Mo3Si (Pm-3n, #223), off-center Cl on the Mo site; r²SCAN; relaxation volume (216-site supercell) 3.5 Å³; distance from the defect atom to the nearest Mo atom 2.37 Å; displacement of the Cl defect atom from the center of its site 0.71 Å; Bader charge of the Cl defect atom -0.82 e
C-doped Σ11 (113)[1-10] symmetric tilt grain boundary in fcc Rh, ground-state solute position, one solute per 0.84 nm² of boundary; r²SCAN; shortest C-Rh distance from the solute 2.06 Å; Bader charge of the C solute -0.59 e; Voronoi volume of the C solute 8.6 Å³
gaseous SCl; PBE0-D3(BJ); S-Cl distance (centre to ligand) 1.970 Å; intrinsic atomic orbital charge on the central S 0.04 e; Bader charge on the central S 0.22 e
Ru(acac)2(CO)2 adsorbed on Ru(0001) precovered with 13.2 Al per nm², 1.59 nm² cell, acac: acetylacetonate; RPBE//rev-vdW-DF2 (remark: the same calculation in rev-vdW-DF2 missed its lab check on clean surfaces; the surface itself rearranges; the search may have missed a lower arrangement of the layer); adsorption energy (negative if bound) 0.01 eV; change in adsorption energy from the clean surface (positive if weaker) -0.51 eV
gaseous SnH3I, name: trihydridoiodotin; B2GP-PLYP-D3(BJ)//ωB97X-D3(BJ) (remark: not checked against measurements; probably a little low, as the bonds to iodine come out too short); anion vertical detachment energy 2.08 eV
wurtzite GaN with Zn on 25% of the cation sites and Nb on 12.5% of the cation sites, stress-free, one quasi-random Ga30Zn12Nb6N48 cell; r²SCAN (remark: not checked against measurements); longitudinal sound speed along c at open circuit 7.14 km/s
isolated Ti⁰–V⁰ atom pair, lowest electronic state found, relative to the separated-atom limit; scalar-relativistic Hartree-Fock (remark: not checked against measurements); interaction energy (0.2 Å apart) 9592.2 eV; interaction energy (0.25 Å apart) 5984.1 eV; interaction energy (0.3 Å apart) 3881.3 eV; interaction energy (0.35 Å apart) 2597.9 eV; interaction energy (0.4 Å apart) 1806.9 eV; interaction energy (0.45 Å apart) 1305.6 eV
anatase modification of TiO2, (112) film, +2% epitaxial strain, C2/c structure; GGA-PBEsol (remark: not checked against measurements); strain energy relative to the stress-free cell 19.0 meV per formula unit; mean in-plane stress (positive if tensile) 4.5 GPa
Mo(CO)3 on Mo(111); r²SCAN+rVV10//rev-vdW-DF2 (remark: the same calculation in rev-vdW-DF2 missed its lab check); formation energy (against Mo(s), CH4(g), H2O(g) and H2(g)) 3.15 eV
Si(111), with one H on each top Si atom, etch step (*Si)SiHCl2 → *SiH + SiCl2(g) (SiCl2 leaving), 1.15 nm² cell; HSE06-D3(BJ)//r²SCAN+rVV10 (remark: not checked against measurements); reaction energy (to the adsorbed products, before desorption) 1.59 eV
amorphous SiO2 surface with an OH density of 4.1 nm⁻², reaction [C4H9O3P]H* + HfCp(NMe2)3 → [C4H9O3P]Hf(C5H5)(NMe2)2* + HNMe2 (HfCp(NMe2)3 = (cyclopentadienyl)tris(dimethylamido)hafnium) at a full inhibitor layer of butylphosphonic acid (bound by BuPO3H2 + OH* → PC4H10O3* + H2O; 3.4 per nm²), 1.45 nm² surface unit cell, gas-phase pressure of 10 Pa; transition-state theory on HSE06-D3(BJ)//r²SCAN+rVV10 (remark: not checked against measurements; from a constrained structure, not a true saddle; one patch of a glass that a learned potential made; the slab has a lower form; the top may be a constrained point on the way into the layer; with estimated vibrations); Arrhenius activation energy of the reaction from the adsorbed state (250 °C) 0.56 eV; log10 of the rate constant of the reaction from the adsorbed state in s⁻¹ (250 °C) 4.8; log10 of the reverse rate constant in s⁻¹ (250 °C) -2.3; log10 of the reaction probability per collision (250 °C) -8.1
SiH3(NiPr2) adsorbed on a bare RuAl(110) slab, adsorbed as the whole molecule, 1.00 per square nanometre; r²SCAN+rVV10 (remark: at best metastable, as a reacted form is lower in r2SCAN+rVV10); net Bader charge on the adsorbate -0.01 e; work function change on adsorption -0.81 eV